Simulation summary

r2SCAN meta-GGA predicts that scheelite-type lutetium orthovanadate (I4₁/a, tetragonal) has a net magnetic moment of 0.00 μB/atom. r2SCAN+U gives iron(III) oxide (C2/m, monoclinic) a net magnetic moment of 0.00 μB/atom. Measurements on Fe2O3 (γ) find a saturation moment per atom of 0.46 μB (0 K). r2SCAN+U gives Cu₄Fe₇In₁₂TiO₃₃ (P6̄, hexagonal) (remark: the magnetic order is undecided) a net magnetic moment of 0.11 μB/atom. r2SCAN+U predicts that CuFeSc2O6 (P2/m) has a net magnetic moment of 0.00 μB/atom. r2SCAN meta-GGA predicts that CoNi₃Si₄ (Pm, monoclinic) has a net magnetic moment of 0.00 μB/atom. HSE06 hybrid DFT predicts that lithium nickelate (I4₁/a, tetragonal) has a net magnetic moment of 0.00 μB/atom. r2SCAN meta-GGA gives SrYMgZr₂N₅ (R3m, rhombohedral) a net magnetic moment of 0.00 μB/atom. r2SCAN+U gives Ni₂MnO₂(BO₃) (P2₁/m, monoclinic) a net magnetic moment of 0.00 μB/atom. r2SCAN+rVV10 gives Ni₃GaAs₃ (P3m1, trigonal) a net magnetic moment of 0.00 μB/atom. r2SCAN+rVV10 gives KMgAlIrO₆ (P312, trigonal) (remark: the magnetic order is undecided) a net magnetic moment of 0.00 μB/atom. r2SCAN meta-GGA predicts that SrNb (P3̄m1, trigonal) (remark: the magnetic order is undecided) has a net magnetic moment of 0.01 μB/atom. r2SCAN meta-GGA predicts that Mo₁₆Co₁₃Si₁₉ (Amm2, orthorhombic) has a net magnetic moment of 0.00 μB/atom.